First-principles data

Ca2ZnO2Cl2 (I4/mmm) / PBEsol+D3 / hole mass (harmonic mean over directions): 0.696 m_e
SbSe2 (C2/c) / GGA-PBEsol (remark: doubtful: the gap is so narrow that the bands may be inverted) / hole mass (harmonic mean over directions): 0.126 m_e
M'-YTaO4 (P2/c), -3% biaxial strain in the (100) plane / GGA-PBEsol / hole mass (harmonic mean over directions): 1.742 m_e / energy relative to the unstrained cell: 20.61 meV/atom / mean in-plane stress, positive in tension: -9.102 GPa
beta-tridymite SiO2 (P63/mmc) / GLLB-SC (remark: doubtful) / hole mass (harmonic mean over directions): 1.593 m_e
Nb2O5 (I4/mmm) / GGA-PBEsol (remark: doubtful) / hole mass (harmonic mean over directions): 1.421 m_e
Zn5HgS6 (P3m1) / GGA-PBE / hole mass (harmonic mean over directions): 0.521 m_e
Li2NbBiO6 (R-3), +3% uniaxial strain along [0001] / MS2 (remark: doubtful) / hole mass (harmonic mean over directions): 1.947 m_e
Mg3SeTe2 (I-4m2) / GGA-PBEsol (remark: doubtful) / hole mass (harmonic mean over directions): 0.430 m_e
GeSn5N8 (F-43m), -3% uniaxial strain along [001] / GGA-PBEsol (remark: doubtful) / hole mass (harmonic mean over directions): 0.733 m_e
AlB2N3 (Cm), under 2 GPa pressure / mBJ (remark: doubtful) / hole mass (harmonic mean over directions): 1.140 m_e
Hf2FeNaO6 (Amm2) / r²SCAN (remark: not the ground state; doubtful) / hole mass (harmonic mean over directions): 1.866 m_e
SnGe2SiO8 (Imm2), under 8 GPa pressure / vdW-DF-C09 / hole mass (harmonic mean over directions): 1.329 m_e
defect chalcopyrite Ga2CdSe4 (I-4), (001) biaxial strain, ε = -0.5% / revTPSS / hole mass (harmonic mean over directions): 0.322 m_e
GaPO4 (I-4) / BLYP (remark: doubtful) / hole mass (harmonic mean over directions): 6.017 m_e
NaLiTaNbO6 (R3) / GGA-PBE / hole mass (harmonic mean over directions): 2.540 m_e
LuY2LaO6 (Cm), +1.5% biaxial strain parallel to (100), zero out-of-plane strain / GGA-PBE (remark: doubtful) / hole mass (harmonic mean over directions): 2.148 m_e
Sn2BiTaO6 (Pmm2) / GGA-PBE / hole mass (harmonic mean over directions): 1.363 m_e
Cs2SiCl2F4 (I4/mmm), -1% biaxial strain in the (110) plane / r²SCAN / hole mass (harmonic mean over directions): 2.194 m_e / energy relative to the unstrained cell: 0.603 meV/atom / mean in-plane stress, positive in tension: -0.229 GPa
ordered CaI0.25Br1.75 (Cm) / AM05 / hole mass (harmonic mean over directions): 1.601 m_e
PtSr2SO6 (C2/m) / GGA-PBE (remark: doubtful) / hole mass (harmonic mean over directions): 3.008 m_e
Al2YLaO6 (R32), uniaxial [11-20] strain of +3.6%, laterally clamped / r2SCAN+D3(BJ) (remark: doubtful: the cells may differ in a second way, such as a distortion that only some of them made, so their differences needn't come from the stated change) / hole mass (harmonic mean over directions): 1.077 m_e / energy relative to the unstrained cell: 14.77 meV/atom
VNbO5 (Cm), +3% biaxial strain parallel to (001), zero out-of-plane strain / LAK / hole mass (harmonic mean over directions): 2.270 m_e
Ga3As2N, sheet / GGA-PBEsol (remark: doubtful: the gap is so narrow that the bands may be inverted) / hole mass (harmonic mean over directions): 0.580 m_e
ordered In0.5Al0.5P (P-4m2), uniaxial [001] strain of -3%, laterally clamped / GLLB-SC / hole mass (harmonic mean over directions): 0.309 m_e
MoSeS (P-6m2) / GFN1-xTB (tight binding) (remark: doubtful: it relaxed to a cell whose proportions differ from the given one's by over 8%) / hole mass (harmonic mean over directions): 1.208 m_e
Sn3Ge5S4Se4, nanosheet, under an in-plane biaxial strain of +3% / GLLB-SC / hole mass (harmonic mean over directions): 0.347 m_e
Zn5MgSe3Te3 (P3m1), sheared by +3.38% between the [11-20] and [0001] axes / vdW-DF-cx (remark: doubtful: the differences between the cells may be largely numerical noise or rounding) / hole mass (harmonic mean over directions): 0.255 m_e
ScGe2SbTe5 (P3m1), +1% biaxial strain in the (10-10) plane / rev-vdW-DF2 / hole mass (harmonic mean over directions): 0.162 m_e / energy relative to the unstrained cell: 1.343 meV/atom / mean in-plane stress, positive in tension: 0.757 GPa
Al5PAs2Sb2 (Cm), ε_[001] = +1.2%, uniaxial / PBE+D3(BJ) (remark: doubtful) / hole mass (harmonic mean over directions): 0.337 m_e
MgF2 (Pa-3), at 10 GPa / GGA-PBE (remark: doubtful) / hole mass (harmonic mean over directions): 2.595 m_e
thortveitite-type Cd2As2O7 / GGA-PBE / hole mass (harmonic mean over directions): 1.709 m_e
BaFCl (P4/nmm), (100) biaxial strain, ε = -1.5% / GGA-PBEsol / hole mass (harmonic mean over directions): 1.330 m_e / energy relative to the unstrained cell: 3.131 meV/atom / mean in-plane stress, positive in tension: -1.327 GPa